Computed values

At the r2SCAN level, Ba$_4$RuRe$_2$O$_{12}$ (No. 166) shows an electron density-of-states effective mass of 3.7 m0, a CB effective density of states at 300 K of 1.8e+20 cm⁻³, an energy separation between the two lowest conduction bands of 0.16 eV, a m$_h$* of 1.9 m0, a density of states effective mass of holes of 13 m0 and a hole effective density of states (Nv) at 300 K of 1.1e+21 cm⁻³.
At the r2SCAN level, CaBePF (No. 129) shows an electron density-of-states effective mass of 0.75 m0, a CB effective density of states at 300 K of 1.6e+19 cm⁻³, an energy separation between the two lowest conduction bands of 0.39 eV, a m$_h$* of 0.51 m0, a density of states effective mass of holes of 3.6 m0 and a hole effective density of states (Nv) at 300 K of 1.7e+20 cm⁻³.